Calculations on the Si–vacancy complex (Si_Al–V_Al) in 2H-AlN (charge +1, spin 3/2, about C1 symmetry, nucleus: Al with 4 N at 1.87 to 1.89 Å, 4.64 Å from the atom with the most spin) with DD-PBE0 on HSE06 geometries (remark: the ground state is unsure; the isotropic part lacks core polarization) yield an isotropic ²⁷Al hyperfine coupling a of -9.39 MHz and an axial ²⁷Al hyperfine coupling b (A∥ = a + 2b) of 0.32 MHz. Calculations on the F–Mg complex (F_O–Mg_Al) in alpha-Al2O3 (R-3c, No. 167) (charge +1, spin 1/2, about C1 symmetry, nucleus: Al with 6 O at 1.83 to 1.98 Å, 1.88 Å from the atom with the most spin) with r2SCAN on HSE06 geometries (remark: HSE06, which gave the structure, may spread the hole too far; the isotropic part lacks core polarization) yield an isotropic ²⁷Al hyperfine coupling a of -18.6 MHz and an axial ²⁷Al hyperfine coupling b (A∥ = a + 2b) of 0.50 MHz.